Calculated properties

## the first transition state in the aqueous oxidation of the Si-H bond of Si(OH)3-H by peracetic acid, 3 further explicit waters, etchant at 1 mol/L, multistep oxidation; at this point: Si-O forms and H transfer
B3LYP-D4/C-PCM results
Si-H bond distance (bond to the leaving group): 1.468 Å
magnitude of the imaginary vibrational frequency: 508 cm-1
Si-O distance (forming bond): 2.104 Å
entering group–reaction centre–leaving group angle: 81 degrees

## gaseous i-Si4H10⁻, doublet, anion of: isotetrasilane
ωB97X-D3(BJ) results
center–ligand internuclear distance R(Si–H): 1.509 Å
shortest Si-Si distance (center to ligand): 2.326 Å
longest Si-Si distance (center to ligand): 2.433 Å
smallest H-Si-Si angle (at the central atom): 99 degrees
largest H-Si-Si angle (at the central atom): 104 degrees
smallest Si-Si-Si angle (at the central atom): 96 degrees